DFT results

[RPBE//r²SCAN+rVV10] free-OH-terminated a-SiO₂ with 5.5 HF/nm² adsorbed (rearranged structure), A = 1.45 nm² per surface cell (remark: a rebuilt layer, which a real surface needn't reach; one patch of a glass that a learned potential made): ΔE_vac vs. the unmodified surface (referenced to the potential deep in the slab) = 0.55 eV
[HSE06-D3(BJ)//r²SCAN+rVV10] a-Si₃N₄ with 4.3 NH₂/nm² and 4.3 NH/nm², etch step (*N)2(*NH)Si(OH) + H2O(g) → (*N)2Si(OH)2···*NH2 (H2O adding across the Si-N back bond (to *NH), with a neighbouring group of the surface as the proton's relay), at the Si initially bonded to O (1.64 Å) and three N (1.71, 1.79 and 1.86 Å), 1.16 nm² cell (remark: not checked against measurements; its edge-sharing tetrahedra may be unusually reactive; one patch of a glass that a learned potential made; one site of one small amorphous model; other bonds change too; the surface is metastable, as it has a lower form): relative energy of the product (separated reactants = 0) = -2.36 eV
[ωB97M-V/SMD//B3LYP-D4] the aqueous cleavage of the In-As bond of In(OH)2(H2O)-AsH2 (a cluster model of InAs) by water, 3 further explicit waters, in pure water, hydrolysis (remark: this method missed its lab check; includes the metal's uptake of water; the metal may hold too few waters): relative electronic energy of TS2 (In-As scission, separated reactants as zero) = 0.9 kJ mol⁻¹, electronic energy of the post-reaction complex with respect to the separated reactants = -4.9 kJ mol⁻¹
[PBEsol ΔSCF on r²SCAN geometries] h-BN, Mg_B-Hᵢ associate, at the measured lattice, charge 0, atom: N with 2 B at 1.39 to 1.40 Å and 1 Mg at 1.91 Å, 1.6 Å from the defect (remark: such values missed their lab check): N 1s core-electron binding energy shift (ΔCEBE) relative to the pristine lattice = -2.13 eV
[DFT (r2SCAN)] In-Ga-Zn oxide (amorphous, 2:3:1 metal atomic ratio), In atom (bonded to 6 O; 3.92 Å from the defect) at an O vacancy holding two H (charge 0; as two H on metals; the missing O was bonded to 1 In and 2 Ga; nearest metals In at 1.9 Å, Ga at 2.0 Å, Ga at 2.5 Å, Ga at 3.2 Å and Ga at 3.6 Å) (remark: such values missed their lab check, which had only other elements; a learned potential made the glass; includes a lasting rearrangement of the glass): C_Q(¹¹⁵In) = 261 MHz, quadrupole asymmetry parameter η = 0.68
[HSE06-D3(BJ)//r²SCAN+rVV10] mixed OH- and H-terminated Ge(100)-(2×1), one of each on every dimer, OH all on one side of the dimer row, reaction O-H* + Ti(NMe2)4 → O-Ti(NMe2)3* + HNMe2 (first ligand exchange), lateral cell area of 1.28 nm² (remark: r2SCAN+rVV10 missed its lab check on barriers; a lower path may exist): ΔE‡ (from the adsorbed state) = 0.13 eV, energy of the transition state above the separated reactants = -0.87 eV, E_a,rev (from adsorbed products) = 0.63 eV, effective energy barrier including the desorption step (largest climb from any state to any later state) = 0.13 eV
[harmonic transition-state theory on optB88-vdW//rev-vdW-DF2] reaction Co(CH₂CHCH₂)(CO)₃* → Co(CH₂CHCH₂)(CO)₂* + CO* on Si-terminated CoSi₂(111) precovered with 2.7 N(CH₃)₂ per nm², lateral cell area: 1.49 nm² (remark: the same calculation in rev-vdW-DF2 missed its lab check on clean surfaces' barriers; the path may rise further; only an estimate, as no saddle converged; may be too fast, as any rise to the separated fragments isn't counted): log₁₀ of the forward rate constant k_f (s⁻¹) at 200 °C = 7.3, log₁₀ of the forward rate constant k_f (s⁻¹) at 300 °C = 7.9, log₁₀ of the forward rate constant k_f (s⁻¹) at 400 °C = 8.4
[hybrid DFT (HSE06)] luzonite-type Ga₃AlAs₄, B_As defect, chemically ordered alloy: shortest B–Ga separation, defect charge -1 = 2.10 angstrom, Δr(B) from the lattice site, q = -1 = 0.08 angstrom, shortest B–Ga separation, defect charge -2 = 2.08 angstrom, Δr(B) from the lattice site, q = -2 = 0.03 angstrom
[transition-state theory on RPBE//r²SCAN+rVV10] Si(001) 2x1 (rest of the surface covered with Cl), reaction I* + H* → HI(g) (recombinative desorption) at the two atoms of one dimer (Si-I and Si-H), lateral cell size 2.36 nm² (remark: r2SCAN+rVV10 missed its lab check on barriers; the products lie above the transition state; the saddle may be that of another motion): log₁₀(k/s⁻¹) for barrier crossing at 400 °C = -2.7, log₁₀(k/s⁻¹) for barrier crossing at 600 °C = 1.1, log₁₀(k/s⁻¹) for barrier crossing at 800 °C = 3.5, log₁₀(k/s⁻¹) for barrier crossing at 1000 °C = 5.2
[r²SCAN-D4//ωB97X-D3(BJ)] the gas-phase ion-pair formation e⁻ + AsCl2(NiPr2) → AsCl2⁻ + NiPr2⁺ (rearranged) + e⁻ (remark: not checked against measurements; a ground state's spin is unsure): thermodynamic energy threshold E_thr at 0 K = 5.42 eV
[r²SCAN on r²SCAN+rVV10 geometries] clean α-Al₂O₃(0001), surface O atom (bonded to 3 Al, and to N of the adsorbate; 0.2 Å below the adsorbate-free surface's top heavy atom) beside intact adsorbed NH, surface concentration Γ = 0.73 nm⁻²: Bader effective charge of oxygen in the ground state = -1.20 e, Bader charge on core-ionised O, counting the hole's positive charge = -0.72 e
[LC-ωPBE-D3(BJ)/SMD//B3LYP-D4] aq. H₂O₂ oxidation of In(OH)₂(H₂O)-AsH₂ (In-As bond, InAs cluster model), reactants plus 2 explicit H2O, etchant conc. 1 M, multistep oxidative route (remark: this method missed its lab check; the metal has fewer neighbors than in many solids, so may react far more easily than its film; the metal may hold too few waters; ωB97M-V's barriers on metals are below measured ones): Gibbs free energy barrier at 25 °C (largest rise from the reactants or any preceding minimum) = 153.5 kJ mol⁻¹, log10(k_Eyring/s⁻¹) per bond at 25 °C with 1 mol/L etchant = -14.1